Computed values

uncoated Cu₂O(111) substrate, ordered monolayer of the thiol C11H22S (R-SH → RS* + H*, R = undec-10-enyl, H* on a surface anion), 4.84 molecules per nm², 3 per cell
functional: rev-vdW-DF2
remark: this kind of calculation missed its lab check; such tilts were far too large; a non-stoichiometric surface may be more stable; the molecules pull a cation off the surface, and may etch it
mean chain tilt from the substrate normal: 31 °

(111) face of Si with one Si–H bond per top-layer atom, ordered monolayer of the alkene C14H25F3 (Si-H* + R-CH=CH2 → Si-CH2CH2R*, R = 12,12,12-trifluorododecyl), 3.13 molecules per nm², 2 per cell
functional: rev-vdW-DF2
remark: this kind of calculation missed its lab check; such tilts were far too large
mean chain tilt from the substrate normal: 56.5 °

clean (0001) facet of α-phase Al₂O₃, ordered monolayer of the phosphonic acid C6H7O3P (R-PO(OH)2 → RPO3H* + H*, R = phenyl, H* on a surface anion), 5.11 molecules per nm², 2 per cell
functional: rev-vdW-DF2
remark: this kind of calculation missed its lab check; such tilts were far too large; protons moved, so the layer isn't quite the equation's product; includes a rearrangement of the surface
mean chain tilt from the substrate normal: 4.5 °

bare TiN(100), ordered monolayer of the phosphonic acid C18H39O3P (R-PO(OH)2 → RPO3* + H2, R = octadecyl), 4.48 molecules per nm², 2 per cell
functional: rev-vdW-DF2
remark: this kind of calculation missed its lab check; such tilts were far too large; includes a rearrangement of the surface
mean chain tilt from the substrate normal: 36.5 °

bare Ru(0001), ordered monolayer of the thiol C8H18S (R-SH → RS* + ½ H2, R = octyl), 4.54 molecules per nm², 2 per cell
functional: rev-vdW-DF2
remark: this kind of calculation missed its lab check; such tilts were far too large
mean chain tilt from the substrate normal: 37 °

bare anatase TiO2(101), ordered monolayer of the sulfonic acid C4H10O3S (R-SO3H → RSO3* + H*, R = butyl, H* on a surface anion), 5.17 molecules per nm², 2 per cell
functional: rev-vdW-DF2
remark: this kind of calculation missed its lab check; such tilts were far too large
mean chain tilt from the substrate normal: 17.5 °

pristine (-111) facet of monoclinic-phase HfO₂, ordered monolayer of the alcohol C12H26O (R-OH → RO* + H*, R = dodecyl, H* on a surface anion), 4.58 molecules per nm², 2 per cell
functional: rev-vdW-DF2
remark: this kind of calculation missed its lab check; such tilts were far too large; protons moved, so the layer isn't quite the equation's product
mean chain tilt from the substrate normal: 41 °

clean Cu(100), ordered monolayer of the phosphonic acid C4H11O3P (R-PO(OH)2 → RPO3H* + ½ H2, R = butyl), 5.26 molecules per nm², 2 per cell
functional: rev-vdW-DF2
remark: this kind of calculation missed its lab check; such tilts were far too large; a proton has passed between the heads, so the equation gives their average form
mean chain tilt from the substrate normal: 14.5 °

clean W(110), ordered monolayer of the thiol C6H6S (R-SH → RS* + ½ H2, R = phenyl), 4.04 molecules per nm², 2 per cell
functional: rev-vdW-DF2
remark: this kind of calculation missed its lab check; such tilts were far too large
mean chain tilt from the substrate normal: 18.5 °

α-quartz SiO2(0001) with 9.7 geminal silanols per nm², ordered monolayer of the aminosilane C12H29NSi (O-H* + R-SiMe2(NMe2) → O-SiMe2R* + HNMe2, R = octyl), 3.25 molecules per nm², 2 per cell
functional: rev-vdW-DF2
remark: this kind of calculation missed its lab check; such tilts were far too large
mean chain tilt from the substrate normal: 49.5 °

bare rutile SnO2(110), ordered monolayer of the phosphonic acid C18H39O3P (R-PO(OH)2 → RPO3H* + H*, R = octadecyl, H* on a surface anion), 3.11 molecules per nm², 2 per cell
functional: rev-vdW-DF2
remark: this kind of calculation missed its lab check; sensitive to the slab's thickness; such tilts were far too large; a proton has passed between the heads, so the equation gives their average form
mean chain tilt from the substrate normal: 57 °

clean Ta(110), ordered monolayer of the thiol C4H10S (R-SH → RS* + ½ H2, R = butyl), 5.21 molecules per nm², 2 per cell
functional: rev-vdW-DF2
remark: this kind of calculation missed its lab check; such tilts were far too large
mean chain tilt from the substrate normal: 37 °

pristine (-111) facet of monoclinic-phase ZrO₂, ordered monolayer of the phosphonic acid C8H19O3P (R-PO(OH)2 → RPO3H* + H*, R = octyl, H* on a surface anion), 4.51 molecules per nm², 2 per cell
functional: rev-vdW-DF2
remark: this kind of calculation missed its lab check; such tilts were far too large; a proton has passed between the heads, so the equation gives their average form
mean chain tilt from the substrate normal: 17 °

clean Co(0001), ordered monolayer of the carboxylic acid C5H10O2 (R-COOH → RCOO* + ½ H2, R = butyl), 5.44 molecules per nm², 2 per cell
functional: rev-vdW-DF2
remark: this kind of calculation missed its lab check; such tilts were far too large
mean chain tilt from the substrate normal: 28 °

clean Mo(110), ordered monolayer of the phosphonic acid C6H7O3P (R-PO(OH)2 → RPO3* + H2, R = phenyl), 4.77 molecules per nm², 2 per cell
functional: rev-vdW-DF2
remark: this kind of calculation missed its lab check; such tilts were far too large
mean chain tilt from the substrate normal: 7 °

pristine (001) facet of monoclinic-phase WO₃, ordered monolayer of the thiol C12H23F3S (R-SH → RS* + H*, R = 12,12,12-trifluorododecyl, H* on a surface anion), 3.69 molecules per nm², 2 per cell
functional: rev-vdW-DF2
remark: this kind of calculation missed its lab check; such tilts were far too large; protons moved, so the layer isn't quite the equation's product
mean chain tilt from the substrate normal: 47 °

bare GaN(10-10), ordered monolayer of the thiol C12H26S (R-SH → RS* + H*, R = dodecyl, H* on a surface anion), 4.06 molecules per nm², 2 per cell
functional: rev-vdW-DF2
remark: this kind of calculation missed its lab check; such tilts were far too large
mean chain tilt from the substrate normal: 45.5 °

clean Ag(111), ordered monolayer of the phosphonic acid C18H39O3P (R-PO(OH)2 → RPO3H* + ½ H2, R = octadecyl), 3.97 molecules per nm², 2 per cell
functional: rev-vdW-DF2
remark: this kind of calculation missed its lab check; such tilts were far too large
mean chain tilt from the substrate normal: 47.5 °